{"compound": "MoHg2O2F4", "space_group": "P1", "method": "r2SCAN+rVV10", "net moment [μB per atom]": 0.00}
{"compound": "Hf2MnMgN4", "space_group": "I-4m2", "method": "r²SCAN", "bulk modulus [GPa]": 194}
{"compound": "ZnOsTc2", "space_group": "Fm-3m", "method": "r²SCAN", "volume [Å³ per atom]": 14.1}
{"compound": "AlInTe3", "space_group": "R3m", "method": "at 0 K, r2SCAN+rVV10", "largest clamped Pockels coefficient r [pm/V]": 8.40, "largest clamped n³r [pm/V]": 190.6, "clamped n³r over the permittivity along the field in the best direction [pm/V]": 20.73}
{"compound": "NbO2Br", "space_group": "Ama2", "method": "vdW-DF-cx, at 0 K, by one route", "spontaneous polarisation [μC/cm²]": 33.6}
{"compound": "ZnGeSbP", "space_group": "Cc", "method": "r2SCAN+rVV10", "hole mass in the heaviest direction [mₑ]": 0.39, "holes' distance to the next band at their edge [eV]": 0.15, "electrons' least distance to the next band, among the states near their edge [eV]": 0.00, "holes' least distance to the next band, among the states near their edge [eV]": 0.10, "distance from the electrons' edge to the other spin's [eV]": 0.00, "distance from the holes' edge to the other spin's [eV]": 0.00}
{"compound": "W2HgPS3", "space_group": "P-6m2", "method": "HSE06", "calculated band gap [eV]": 1.31}
{"compound": "Pt2CsS3", "space_group": "R-3m", "method": "r2SCAN+rVV10 with independent particles and r2SCAN+rVV10's gap", "electronic permittivity by independent particles": 8.33, "spread of the onset of absorption between polarisations [eV]": 0.09}